DFT-PBEsol gives tetragonal TaSbO5 (I4mm, No. 107) a density of 4.917 g/cm³, a mean distance to the nearest neighbour of 1.898 Å, a lattice constant a of 5.287 Å, a lattice constant c of 9.249 Å and a mean distance from the Sb site to its 5 nearest neighbours of 1.918 Å.

DFT (LDA) gives zinc blende ZnS (F-43m, No. 216) (+1% (001) biaxial strain) a density of 4.303 g/cm³, a mean distance to the nearest neighbour of 2.303 Å, a shortest distance from S to its first shell of neighbours of 2.303 Å, a longest distance from S to its first shell of neighbours of 2.303 Å and a strain normal to the (001) plane of -1.230 %. Experimentally, unstrained ZnS (cubic, F-43m) has a density of 4.08 g/cm³.

DFT-PBE gives orthorhombic AlGaNAs (Pmm2, No. 25) a density of 4.647 g/cm³, a mean distance to the nearest neighbour of 2.115 Å, a lattice constant a of 3.526 Å, a lattice constant b of 3.677 Å, a lattice constant c of 5.115 Å and a mean distance from the As site to its 4 nearest neighbours of 2.401 Å.

DFT-PBEsol predicts that tetragonal ZrSnBa2O6 (P4/mmm, No. 123) has a density of 6.682 g/cm³, a mean distance to the nearest neighbour of 2.243 Å, a lattice constant a of 4.175 Å, a lattice constant c of 8.278 Å and a mean distance from the Sn site to its 6 nearest neighbours of 2.075 Å.